DFT results

SrReH9 [P63/mmc]
functional: PBE
c13: 23.02 GPa
c33: 83.61 GPa
c44: 15.58 GPa